Calculated properties

We ran DFT-r2SCAN on a neutral vacancy on the Zn sublattice (VZn) (next to 1 Y, 6 Zn and 7 Zr) in Y1 Zn6 Zr5 in Immm, #71 (24-atom supercell, elemental reference states) and found that its ΔEf is 1.90 eV.
We ran DFT (LDA) on a neutral Co-on-In antisite in Y8CoIn3 in P63mc (24-atom cell, from the pure elements) (remark: doubtful: it includes the strain energy of another functional's geometry) and found that its ΔEf is 2.28 eV.
When a neutral native B interstitial (B_i) in B1 Rh6 Sc2 in Fm-3m, #225 (36-atom supercell, elemental reference states) is calculated with DFT-PBEsol, the ΔEf is 0.24 eV.
We ran MACE-MPA-0 (machine-learned potential) on RbLi2BiCl6 in R-3 and found that its ΔEf is -1.66 eV/atom.
When the (0 1 0) facet of Ba3 Bi4 Sc2 in C2/m, #12 (film thickness 4.9 Å) is calculated with HISS, the electron affinity χ is 2.60 eV.
When Al2Ge2O7 in P21/c is calculated with DFT-r2SCAN, the lattice constant a is 4.978 Å, the unit cell dimension b is 9.612 Å, the cell parameter along the c axis is 5.399 Å, the mass density is 4.132 g/cc, the ⟨dNN⟩ is 1.743 Å and the lattice parameter β (conventional cell) is 104.5 °.
We ran optB88-vdW on a neutral vacancy on the Pd sublattice (VPd) in La1 Pd3 S4 in Pm-3n, #223 (32-atom supercell, elemental reference states) (remark: doubtful: it includes the strain energy of another functional's geometry) and found that its ΔEf is 0.89 eV.
We ran r2SCAN+D3(BJ) on Mo1 S4 Ti1 in Cm, #8 and found that its volume per atom is 18.2 A^3/atom.
When C3 Ge3 Si2 in Cm, #8 is calculated with DFT-PBEsol, the computed band gap is 0.40 eV.
We ran DFT (LDA) on the (1 1 0) facet of Al1 Fe1 Ru1 Ti1 in F-43m, #216 (film thickness 8.4 Å) and found that its net spin moment is 0.23 μB per atom.
When a neutral C interstitial in Ni7Si in Fm-3m (32-atom cell) is calculated with DFT-r2SCAN, the maximum displacement of a host atom from its unrelaxed position is 0.223 Å.
When a neutral Zn vacancy in Cd2ZnS2Te in Cm (36-atom cell) is calculated with DFT-r2SCAN (remark: doubtful), the M_tot per cell is 0.217 μB and the maximum spin magnetic moment on a single atom is 0.033 μB.
We ran rVV10 on Pt1 Se4 Ti1 in C2/m, #12 and found that its volume per atom is 22.4 A^3/atom.
When Bi1 Ga2 In6 in C2/m, #12 is calculated with PET-OMAD-S (machine-learned potential), the volume per atom is 24.7 A^3/atom.
When Co4 Ta1 W1 in P-3m1, #164 is calculated with PBEsol+SOC, the D(E) averaged from about 0.4 eV below to about 0.4 eV above EF is 1.462 states/eV per atom.
When a Br-on-S substitution (BrS) (site 2 of 4) in Hf4 S4 Se1 Te3 in P3m1, #156 (1 in every 12 substituted) is calculated with HSE06+D3(BJ), the ΔE_sub is 0.57 eV.
We ran vdW-DF-C09 on the (1 1 0) facet of Al5 Co4 Mn1 in P4/mmm, #123 (film thickness 8.0 Å) and found that its WF is 4.74 eV.
When Ge1 Te4 Ti1 in Cmc2_1, #36 is calculated with SevenNet-0+D3(BJ) (machine-learned potential), the bulk modulus K is 31 GPa.
We ran DFT-r2SCAN on the (11-20) facet of Br6 In1 Sn1 Y1 in P312, #149 (film thickness 3.7 Å) and found that its computed lowest direct bandgap is 2.849 eV.
We ran DFT-r2SCAN on an O-on-N substitution (ON) in B1 Hf4 N2 in Cmcm, #63 (1 in every 12 substituted) and found that its D(E) averaged from about 0.4 eV below to about 0.4 eV above EF is 0.323 states/eV per atom.
When the (1 1 0) facet of Ni4 Pd1 Pt3 in P4mm, #99 (film thickness 3.8 Å) is calculated with DFT-PBEsol, the surface energy per unit area is 2.36 J/m^2.
When TlCuZrSe3 in Cmcm is calculated with DFT-HSE06, the volume per atom is 24.3 A^3/atom.
When S6 Te1 Zn7 in Cm, #8 is calculated with MS1, the computed largest spacing between adjacent energy levels near the Fermi level is 1.421 eV and the computed highest occupied to lowest unoccupied eigenvalue gap is 1.421 eV.
We ran DFT-HSE06 on Al3 N4 Sc1 in Amm2, #38 and found that its lattice constant a is 3.171 Å, its unit cell dimension b is 6.378 Å and its cell parameter along the c axis is 9.001 Å.
When a neutral native Mo interstitial (Mo_i) in molybdenum dichloride dioxide in Cc, #9 (simulation box of 30 atoms) is calculated with DFT-r2SCAN, the computed largest spacing between adjacent energy levels near the Fermi level is 0.928 eV and the computed highest occupied to lowest unoccupied eigenvalue gap is 0.329 eV.
When As2 Bi1 Y3 in P-3m1, #164 is calculated with OFR2 (remark: doubtful: it includes the strain energy of another functional's geometry), the ΔEf is -1.47 eV/atom.
We ran MVS on Cd substituting for Li in Li2O in Fm-3m (2.5% Cd) and found that its M_tot per cell is 0.998 μB and its maximum spin magnetic moment on a single atom is 0.196 μB.
When Cu3 Mn1 Te4 in P-43m, #215 is calculated with HSE12, the maximum spin magnetic moment on a single atom is 4.114 μB.
We ran DFT-HSE06 on a neutral Si antisite on the Cu site (SiCu) in Cu2 Sc1 Si1 in Cmcm, #63 (32-atom supercell, elemental reference states) (remark: doubtful: it includes the strain energy of another functional's geometry) and found that its ΔEf is -0.33 eV.
We ran DFT-HSE06 on Au1 Pt1 W1 in P4/nmm, #129 and found that its D(E) averaged from about 0.2 eV below to about 0.2 eV above EF is 0.354 states/eV per atom.
We ran DFT-HSE06 on Ge substituting for Sb (next to 1 Ga and 3 In) in In6Ga2As5Sb3 in Pm (1 in 6) and found that its computed highest occupied to lowest unoccupied eigenvalue gap is 0.000 eV.
We ran PET-OMAD-S (machine-learned potential) on Al1 As2 Ga3 In1 P3 in C222, #21 and found that its bulk modulus K is 70 GPa.